orthorhombic Cu₆InAl₆ intermetallic (Immm, #71) by r2SCAN meta-GGA → Al 3p PDOS per atom integrated over occupied states 2.4, occupied Al 3p band center relative to the Fermi level -4.24 eV
trigonal HfZr₃C₂Se₂ (P3m1, #156) by r2SCAN meta-GGA → ε″ (interband, 0.5 eV) 39, ε″ (interband, 0.75 eV) 33, ε″ (interband, 1 eV) 33, ε″ (interband, 1.25 eV) 28, ε″ (interband, 1.5 eV) 22, ε″ (interband, 2 eV) 11
orthorhombic Y₃RuZn₂ intermetallic (Cmmm, #65) by r2SCAN meta-GGA → ρλ along the worst axis 19.7 ×10⁻¹⁶ Ω m²
monoclinic V₂O₄(OH) (C2/m, #12) by r2SCAN+U → saturation magnetisation μ_0M_s 0.12 T
tetragonal MgAg₅Zn₄ intermetallic (P4/mmm, #123) by r2SCAN meta-GGA → shortest Ag–Zn distance 2.71 Å, shortest Mg–Ag distance 2.87 Å
hexagonal yttrium gallium aluminum germanide Y₃Ga₃AlGe₂ (P6̄2m, #189) by r2SCAN meta-GGA → Y 4d PDOS per atom integrated over occupied states 2.2, occupied Y 4d band center relative to the Fermi level -2.78 eV, Ga 4s PDOS per atom integrated over occupied states 1.1, occupied Ga 4s band center relative to the Fermi level -6.76 eV, Ga 4p PDOS per atom integrated over occupied states 2.1, occupied Ga 4p band center relative to the Fermi level -3.82 eV
monoclinic C₁₈H₂₄Br₄I₂S₈ (C2/m, #12) by r2SCAN+rVV10 → Br 4p PDOS per atom integrated over occupied states 5.4, band center ε_4p − E_VBM of occupied Br states -1.85 eV
Sc2InSn (P4/mmm) by r2SCAN meta-GGA → largest sphere-integrated spin magnetic moment 0.49 μ_B